{"formula": "cubic MoCoSi", "sg": "F-43m, no. 216", "case": "(110) face, thickness t = 9.8 Å", "xc": "GGA-PBE", "work function φ [eV]": 4.65}
{"formula": "tetragonal YInN2", "sg": "P4/nmm, no. 129", "case": "(100) face, thickness t = 8.6 Å", "xc": "DFT-LDA", "work function φ [eV]": 4.14}
{"formula": "rhombohedral TaSSe", "sg": "R3m, no. 160", "case": "2D slab, 1 monolayer", "xc": "DFT-LDA", "remark": "doubtful", "work function φ [eV]": 6.04}
{"formula": "monoclinic PdNb2S6", "sg": "C2/m, no. 12", "case": "2D slab, layer count 2", "xc": "DFT-LDA", "work function φ [eV]": 5.82}
{"formula": "Ag2In5", "case": "(001) surface slab, slab thickness ca. 7 Å, Miller indices {210} referred to the underlying cubic lattice", "xc": "RPBE", "work function φ [eV]": 3.97}
{"formula": "monoclinic ZrTiSe2Te2", "sg": "Pm, no. 6", "case": "2D slab, layer count 2", "xc": "DFT-LDA", "remark": "doubtful", "work function φ [eV]": 5.25}
{"formula": "cerium trialuminide", "case": "(111) surface slab, thickness ≈ 10 Å, Y substituted for the outermost Ce", "xc": "GGA-PBEsol", "work function φ [eV]": 3.95}
{"formula": "rhombohedral Sb", "sg": "R-3m", "case": "(11-20) surface, 8.7 Å film", "measured": "Sb (A7, R-3m): work function = 4.56 eV (photoelectric)", "xc": "GGA-PBEsol", "work function φ [eV]": 4.31}
{"formula": "rhombohedral yttrium monochloride", "sg": "R-3m, no. 166", "case": "2D slab, layer count 2", "xc": "vdW-DF-cx", "work function φ [eV]": 4.63}
{"formula": "tetragonal BaMnAu2", "sg": "P4/mmm, no. 123", "case": "(110) face, thickness t = 4.9 Å", "xc": "GGA-PBEsol", "work function φ [eV]": 2.73}
{"formula": "orthorhombic manganese phosphide", "case": "(001) face, thickness t = 11.7 Å", "xc": "DFT-LDA", "work function φ [eV]": 5.03}
{"formula": "fcc gold", "case": "(311) face, thickness t = 6.2 Å", "measured": "Au (Fm-3m): work function = 5.1 eV (approximate)", "xc": "GGA-PBEsol", "work function φ [eV]": 5.22}
{"formula": "IrO2", "sg": "P42/mnm", "case": "(001) surface, 7.9 Å film", "xc": "GGA-PBEsol", "work function φ [eV]": 5.02}
{"formula": "monoclinic BaSrRh4Ge4", "sg": "C2/m, no. 12", "case": "(010) face, thickness t = 4.2 Å", "xc": "GGA-PBE", "work function φ [eV]": 3.68}
{"formula": "cubic ZrPtSi", "sg": "F-43m, no. 216", "case": "(110) face, thickness t = 4.3 Å", "xc": "GGA-PBEsol", "work function φ [eV]": 3.69}
{"formula": "HfZr", "case": "(11-20) surface slab, thickness ≈ 10 Å, Mg substituted for the outermost Hf", "xc": "GGA-PBE", "work function φ [eV]": 3.28}